Calculated properties

ferroelectric orthorhombic HfO2, point defect In_Hf, q = 0, S = 1/2, approximately C1 symmetry | DD-PBE0 on HSE06 geometries (remark: a lower, rearranged state exists; the electron may be partly the host's own) | summed spin population Σρ(Hf): -0.04 electrons | summed spin population Σρ(In): 0.00 electrons | summed spin population Σρ(O): 1.03 electrons
HfZrO4 (Pc), Sc on Hf's site next to W on Hf's site, polar orthorhombic phase, Hf and Zr in alternate (001) planes, charge 0, spin 1/2, about C1 symmetry | HSE06 | summed spin population Σρ(Hf): 0.01 electrons | summed spin population Σρ(O): 0.21 electrons | summed spin population Σρ(Sc): 0.00 electrons | summed spin population Σρ(W): 0.75 electrons | summed spin population Σρ(Zr): 0.03 electrons
beta-Si3N4, Mg_Si–Hf_Si, net charge -1, electron spin 1/2, roughly Cs local symmetry | DD-PBE0 on HSE06 geometries | summed spin population Σρ(Hf): -0.01 electrons | summed spin population Σρ(Mg): 0.00 electrons | summed spin population Σρ(N): 1.00 electrons | summed spin population Σρ(Si): 0.01 electrons
c-In2O3, Mg_In–Hf_In, +1 charge state, spin-1/2, at In sites with 6 and 6 O neighbors at average distances of 2.18 and 2.19 Å respectively, near-C1 symmetry | HSE06 | summed spin population Σρ(Hf): 0.00 electrons | summed spin population Σρ(In): -0.03 electrons | summed spin population Σρ(Mg): 0.00 electrons | summed spin population Σρ(O): 1.03 electrons